Calculated properties

Formula	System	Theory	Remark	Result
SiO2/Si(110) stack (structure 2)	O dangling bond (backed by one Si) (charge -1; 3.6 Å into the amorphous SiO2 from the interface; nearest its centre are O at 0.0 Å, Si at 1.5 Å and O at 2.7 Å) in a stack	PBEsol on HSE06 geometries	atoms' shifts narrowly missed their lab check; one small model of the interface	initial-state O 1s binding-energy shift caused by the defect (one atom 2.9 Å from the defect's centre) -0.86 eV; initial-state O 1s binding-energy shift caused by the defect (one atom 3.0 Å from the defect's centre) -0.85 eV; initial-state Si 2p binding-energy shift caused by the defect (one atom 3.1 Å from the defect's centre, the lower in value of 2 sorts there) -0.84 eV; initial-state Si 2p binding-energy shift caused by the defect (one atom 3.1 Å from the defect's centre, the higher in value of 2 sorts there) -0.69 eV; initial-state Si 2p binding-energy shift caused by the defect (one atom 3.3 Å from the defect's centre) -0.93 eV; initial-state O 1s binding-energy shift caused by the defect (one atom 3.4 Å from the defect's centre) -0.75 eV
monoclinic HfO2(001) film on an amorphous SiO2 substrate	O vacancy (charge +2; 1.8 Å into the monoclinic HfO2 from the interface; nearest its centre are O at 1.5 Å, O at 2.2 Å and Hf at 2.2 Å) in a stack	PBEsol on HSE06 geometries	atoms' shifts narrowly missed their lab check; one small model of the interface; atoms move off their sites	initial-state O 1s binding-energy shift caused by the defect (one atom 3.3 Å from the defect's centre, the lower in value of 2 sorts there) 0.74 eV; initial-state O 1s binding-energy shift caused by the defect (one atom 3.3 Å from the defect's centre, the higher in value of 2 sorts there) 0.89 eV; initial-state Hf 4f binding-energy shift caused by the defect (one atom 3.5 Å from the defect's centre) 0.75 eV; initial-state O 1s binding-energy shift caused by the defect (one atom 3.5 Å from the defect's centre, the lower in value of 2 sorts there) 0.69 eV; initial-state O 1s binding-energy shift caused by the defect (one atom 3.5 Å from the defect's centre, the higher in value of 2 sorts there) 1.04 eV